Computed values

With DFT-PBEsol, we obtain for K4Fr2I4BrCl (space group No. 8) an orientationally averaged electronic relative permittivity εr,∞ of 2.893 and a direction-averaged n(0) of 1.701.